DFT results

When Cl substituting for Te (site 4 of 5) in Cd3Hg2Te5 (Cm) (1 in 15) is calculated with PBE, the a-axis length is 8.169 angstrom, the b lattice parameter is 4.714 angstrom, the lattice parameter c is 19.40 angstrom, the average distance from the dopant site to its 4 nearest neighbors is 3.116 angstrom and the relative change in volume per atom is 1.195 %. When an atomically thin sheet of Ge2SSe (Pmc21) (2-layer-thick film) is calculated with rev-vdW-DF2, the cleavage energy is 0.51 J/m^2.